Simulation summary

Compound  Symmetry  System  measured  Method  Remark  Result
Ca$_{3}$PdCu  #11  (010)-oriented surface, t$_{film}$ = 6.3 Å  -  DFT (r2SCAN)  -  vacuum work function 2.69 eV
Ba$_{5}$Pt$_{2}$In  #69  neutral point defect $\mathrm{V_{In}}$, 32-atom supercell, referenced to the pure elements  -  rev-vdW-DF2  doubtful: it includes the strain energy of another functional's geometry  formation energy 1.38 eV
Mg$_{2}$MoInO$_{6}$  #146  point defect $\mathrm{Be_{Mg}}$ (site 1 of 2), substitution level 1/8  -  DFT (PBEsol)  -  total spin moment m$_{s}$ of the cell 3.997 μB; maximum local spin moment 0.547 μB
YScAu$_{2}$Ga$_{2}$  -  (11$\bar{2}$0)-oriented film, ca. 9 Å thick, outermost gold exchanged for mercury  -  hybrid DFT (HSE06)  -  vacuum work function 4.52 eV
FePd$_{6}$Al  #123  neutral point defect $\mathrm{V_{Fe}}$, simulation box of 32 atoms  -  r2SCAN+rVV10  -  density of states N(E) averaged over approximately E$_{F}$ ± 0.4 eV 0.765 states/eV per atom; spin polarisation near the Fermi level -15.69 %; total spin moment m$_{s}$ of the cell 14.69 μB; maximum local spin moment 3.607 μB
La$_{2}$Pd$_{5}$Pt$_{7}$Sb$_{2}$  #42  -  -  DFT (PBEsol)  -  density of states N(E) averaged over approximately E$_{F}$ ± 0.4 eV 0.357 states/eV per atom; energy relative to the composition-weighted average of LaPd$_{6}$Sb and LaPt$_{6}$Sb in their P4/mmm forms -17.16 meV per atom
La$_{2}$AgIn$_{3}$  #156  -  -  DFT (PBEsol)  -  elastic stiffness c33 75.96 GPa; elastic stiffness c44 47.61 GPa; Poisson's ratio (Voigt–Reuss–Hill average) 0.253; aggregate compressional wave velocity V$_{P}$ 3.797 km s⁻¹; transverse acoustic velocity v$_{T}$ in polycrystalline form 2.183 km s⁻¹; θ$_{D}$ from elastic constants 241.7 K
Ca$_{3}$Ga$_{2}$Ge$_{4}$  #12  point defect $\mathrm{In_{Ge}}$ (next to 1 Ga and 2 Ge), substitution level 1/12  -  rev-vdW-DF2  -  density of states N(E) averaged over approximately E$_{F}$ ± 0.4 eV 0.248 states/eV per atom
A15 V$_{3}$Pd  -  -  -  MS0  -  density of states N(E) averaged over approximately E$_{F}$ ± 0.4 eV 1.188 states/eV per atom
NaIBr$_{2}$  #194  point defect $\mathrm{Se_{Br}}$, substitution level 1/16  -  r2SCAN+D3(BJ)-ATM  -  substitutional energy 1.69 eV
CuAl$_{5}$  #123  (101)-oriented surface, t$_{film}$ = 13.6 Å  -  DFT (PBEsol)  doubtful  density of states N(E) averaged over approximately E$_{F}$ ± 0.2 eV 0.340 states/eV per atom
Co3N  P6322  Al substituting for Co, 1 in 18  -  SOGGA  -  density of states N(E) averaged over approximately E$_{F}$ ± 0.4 eV 1.194 states/eV per atom; spin polarisation near the Fermi level -47.60 %; total spin moment m$_{s}$ of the cell 14.36 μB; maximum local spin moment 1.100 μB
BaAgGaGe$_{2}$  #119  -  -  DFT (r2SCAN)  -  unit-cell edge length a 4.647 Å; c-axis lattice parameter 10.60 Å; mass per unit volume 6.678 g/cm^3; average nearest-neighbor distance ⟨d$_{NN}$⟩ 2.801 Å; minimum distance between any two atoms 2.539 Å
AlB$_{3}$N$_{4}$  #215  point defect $\mathrm{Si_{B}}$, substitution level 1/12  -  DFT (PBEsol)  -  substitutional energy 2.37 eV
AuAg$_{14}$Zn  #38  neutral point defect $\mathrm{V_{Ag}}$ (site 3 of 7), 32-atom supercell, referenced to the pure elements  -  DFT (r2SCAN)  -  formation energy 0.71 eV
21R-silicon carbide  #160  -  SiC (phase not stated): formation enthalpy -15 kcal/mol (298 K)  DFT (r2SCAN)  -  formation energy -0.36 eV per atom
Ti2NbVO8  Imm2  (010) surface, 9.8 Å film  -  DFT (LDA)  -  vacuum work function 5.49 eV
ε-indium monoselenide  #187  point defect $\mathrm{Cd_{In}}$ (site 2 of 2), substitution level 1/16  -  r2SCAN+rVV10  doubtful: the moment doesn't fit the electron count, so bands are partly filled on this k-mesh  total spin moment m$_{s}$ of the cell 0.556 μB; maximum local spin moment 0.038 μB
VRu$_{3}$  #194  (0001)-oriented surface, t$_{film}$ = 8.4 Å  -  DFT (PBEsol)  -  surface formation energy 2.50 J/m²
Rb$_{2}$IrO$_{2}$F$_{4}$  #12  (110)-oriented surface, t$_{film}$ = 10.3 Å  -  DFT (r2SCAN)  -  valence band maximum below the vacuum level 4.39 eV
Sc8InS4  I4/m  neutral S vacancy, 26-atom cell  -  DFT (r2SCAN)  -  mean radial displacement of the defect's first coordination shell (positive outward) -0.060 Å; maximum displacement of a host atom from its unrelaxed position 0.115 Å
Re3SnS4Te4  R3m  -  -  v2-sregTM  -  density of states N(E) averaged over approximately E$_{F}$ ± 0.4 eV 0.414 states/eV per atom
CrNiP  #62  (010)-oriented surface, t$_{film}$ = 7.0 Å  -  DFT (r2SCAN)  not the ground state  computed bandgap 0.00 eV
Ge$_{6}$As$_{4}$SbP  #8  -  -  HSE06+D3  -  average bond length from P to its 3 closest atoms 2.359 Å; average bond length from Sb to its 3 closest atoms 2.619 Å